Crystal; System; Functional; Remark; Result
amorphous MoO3, OH coverage 4.1 nm⁻² (native MoOx model); reaction Mo(C6H6)2 → C12H11Mo* + H* (by C-H scission, and then H2O leaves to the gas, taking the surface's OH with it), 1.46 nm² supercell, gas pressure 10 Pa; transition-state theory on optB88-vdW//r2SCAN+rVV10; "not checked against measurements; a structure isn't fully relaxed; one patch of a glass that a learned potential made; other bonds change too; the path was followed in a higher electronic state"; "−k_B d ln k_des/d(1/T) of the gaseous product at 250 °C 0.80 eV; log10 of the rate coefficient for desorption of the gaseous product in s⁻¹ at 250 °C 9.2"
a-SiO2 with an OH site density of 4.1 sites/nm²; "reaction O-H* + Y(MeCp)3 → O-Y(MeCp)2* + MeCpH (Y(MeCp)3 = tris(methylcyclopentadienyl)yttrium) at a full inhibitor layer of (dimethylamino)trimethylsilane (bound by SiMe3(NMe2) + H* → SiC3H9* + C2H7N; 2.8 per nm²), less one molecule per cell,, surface cell area 1.45 nm²"; optB88-vdW//r2SCAN+rVV10; "not checked against measurements; one patch of a glass that a learned potential made; the slab has a lower form"; "ΔE‡ relative to the separated reactants -0.41 eV; reaction barrier from the adsorbed state 0.86 eV; change in transition-state energy due to the inhibitor (inhibited − uninhibited, most favorable site on each) 0.71 eV; energy change of reaction from isolated reactants to adsorbed products -1.18 eV; overall energy change of reaction from isolated reactants to isolated products -0.88 eV"
aminated (001) facet of monoclinic HfO2 with bridge sites occupied by NH2 at 3.8 groups/nm² and OH at 3.8 groups/nm²; "reaction N-H* + MoO2Cl2 → N-MoO2Cl* + HCl at a full inhibitor layer of aniline (bound by aniline + NH2* → C6H6N* + NH3; 3.8 per nm²), less one molecule per cell,, surface cell area 1.06 nm²"; optB88-vdW//r2SCAN+rVV10; "not checked against measurements; an unconfirmed saddle; the slab has a lower form"; "ΔE‡ relative to the separated reactants -0.47 eV; reaction barrier from the adsorbed state 0.92 eV; change in transition-state energy due to the inhibitor (inhibited − uninhibited, most favorable site on each) 0.10 eV"
(2×1)-reconstructed Si(100) with each dimer capped by one NH2 and one H (NH2 groups all on the same side of the row); "reaction [C4H9S]* + HfCl4 → Cl* + [C4H9S]HfCl3 at a full inhibitor layer of butanethiol (bound by BuSH + NH2* → C4H9S* + NH3; 3.4 per nm²), surface cell area 1.18 nm²"; ωB97M-V//r2SCAN+rVV10; "not checked against measurements; an unconfirmed saddle"; "ΔE‡ relative to the separated reactants 0.42 eV; reaction barrier from the adsorbed state 1.39 eV"
bare Cu(111) surface; "Si2Cl6 adsorbed on a full inhibitor layer of aniline (bound by aniline → C6H6N* + ½ H2; 5.4 per nm²), 1.48 nm² supercell, gas pressure 10 Pa"; transition-state theory on r2SCAN+rVV10; "not checked against measurements; with estimated vibrations"; log₁₀ of the equilibrium fractional surface coverage of the undissociated molecule at 400 °C, reactions excluded -11.3
bare Mo(110) surface; "reaction ZnEt2 → ZnEt* + Et* (ZnEt2 = diethylzinc) at a full inhibitor layer of butanethiol (bound by BuSH → C4H9S* + ½ H2; 5.9 per nm²), 1.54 nm² supercell, gas pressure 10 Pa"; transition-state theory on rev-vdW-DF2//r2SCAN+rVV10; "not checked against measurements; from a constrained structure, not a true saddle; the inhibitors move aside, over an unknown barrier; the top may be a constrained point on the way into the layer; with estimated vibrations"; "k_B T² d ln k/dT for the reaction from the adsorbed state at 250 °C 1.90 eV; log10 k_fwd (k_fwd in s⁻¹, adsorbed reactant) at 250 °C -6.0; base-10 logarithm of the reverse rate coefficient in s⁻¹ at 250 °C 3.4; log10 of the forward rate per site in s⁻¹ at 250 °C, ignoring the reverse reaction -16.4"
bare Ru(0001) surface; "reaction CoCp2 → Co(C5H5)* + C5H5* (CoCp2 = bis(cyclopentadienyl)cobalt) at a full inhibitor layer of butanethiol (bound by BuSH → C4H9S* + ½ H2; 5.7 per nm²), surface cell area 1.57 nm²"; r2SCAN+rVV10; "not checked against measurements; from a constrained structure, not a true saddle; the inhibitors move aside, over an unknown barrier"; "ΔE‡ relative to the separated reactants 4.19 eV; reaction barrier from the adsorbed state 4.72 eV; change in transition-state energy due to the inhibitor (inhibited − uninhibited, most favorable site on each) 5.74 eV"
bare W(110) surface; "reaction [C6H5O3P]H* + MoCl5 → [C6H5O3P]MoCl4* + HCl at a full inhibitor layer of phenylphosphonic acid (bound by PhPO3H2 → PC6H6O3* + ½ H2; 2.0 per nm²), 1.48 nm² supercell, gas pressure 10 Pa"; transition-state theory on r2SCAN+rVV10; "not checked against measurements; the adsorbed precursor is ionized, so this holds only at about one per cell; with estimated vibrations"; "k_B T² d ln k/dT for the reaction from the adsorbed state at 400 °C 0.59 eV; log10(ν / s⁻¹) of the reaction out of the adsorbed state at 400 °C 11.4; log10 k_fwd (k_fwd in s⁻¹, adsorbed reactant) at 400 °C 6.9"
native-oxide model for ruthenium consisting of a disordered RuO2 layer on Ru(0001) with 3.8 OH per square nanometre; reaction O-H* + Ru(chd)(CO)3 → O-Ru(CO)3(chd·H)* (Ru(chd)(CO)3 = tricarbonyl(1,3-cyclohexadiene)ruthenium), 1.57 nm² supercell, gas pressure 10 Pa; transition-state theory on rev-vdW-DF2//r2SCAN+rVV10; "this method missed its lab check on sticking probabilities; a lower, reacted state exists; its electronic state is in doubt; one patch of a glass that a learned potential made; other bonds change too; the product can fall back, so it assumes a further step that takes 1 s; with estimated vibrations"; "log10(net TOF / s⁻¹) at 150 °C, without competing reactions -10.5; log10(net TOF / s⁻¹) at 250 °C, without competing reactions -11.5; log10(net TOF / s⁻¹) at 350 °C, without competing reactions -12.2; log10(net TOF / s⁻¹) at 450 °C, without competing reactions -12.7"
a-Si3N4 with an areal density of 4.3 per nm² for NH2 and 4.3 per nm² for NH; "reaction Ru(tmm)(CO)3 → Ru(tmm)(CO)2* + CO (Ru(tmm)(CO)3 = tricarbonyl(trimethylenemethane)ruthenium) at a full inhibitor layer of phenol (bound by phenol → C6H5O* + H*; 1.7 per nm²), less one molecule per cell,, 1.16 nm² supercell, gas pressure 10 Pa"; transition-state theory on r2SCAN+rVV10; "not checked against measurements; its edge-sharing tetrahedra may be unusually reactive; one patch of a glass that a learned potential made; the slab has a lower form; with estimated vibrations"; "−k_B d ln k_des/d(1/T) of the gaseous product at 250 °C 0.16 eV; log10(ν_des / s⁻¹) of the gaseous product at 250 °C 14.2; log10 of the rate coefficient for desorption of the gaseous product in s⁻¹ at 250 °C 12.7"
H/O/TiN(111) with a full O layer on the next-layer N sites and an H:O ratio of 1:3, H sitting on O; dimethylbis(methylcyclopentadienyl)hafnium adsorbed, surface cell area 1.62 nm²; RPBE//r2SCAN+rVV10; not checked against measurements; molecular ΔE_ads (negative for binding) 0.23 eV
clean C54-TiSi2(001) surface; "reaction C4H9S* → C4H9* + S* at a full inhibitor layer of butanethiol (bound by BuSH → C4H9S* + H*; 5.1 per nm²), surface cell area 1.57 nm²"; transition-state theory on r2SCAN+rVV10; "this method missed its lab check on layers' densities and losses; the products may lie far above their lowest places; the slab has a lower form; with estimated vibrations"; base-10 logarithm of the reverse rate coefficient in s⁻¹ at 250 °C 9.0
bare Rh(111); "MoO2Cl2 adsorbed on a full inhibitor layer of (dimethylamino)trimethylsilane (bound by SiMe3(NMe2) → SiC5H14N* + ½ H2; 2.0 per nm²), 0.99 nm² cell"; transition-state theory on r2SCAN+rVV10; "not checked against measurements; r2SCAN+rVV10's magnetism here may be an artefact; with estimated vibrations"; "Arrhenius E_a for molecular desorption at 400 °C 1.99 eV; base-10 logarithm of the Arrhenius A factor for non-dissociative desorption in s⁻¹ at 400 °C 17.1; log10[k_des,mol (s⁻¹)] at 250 °C -2.2; log10[k_des,mol (s⁻¹)] at 400 °C 2.1; log10[k_des,mol (s⁻¹)] at 550 °C 4.8"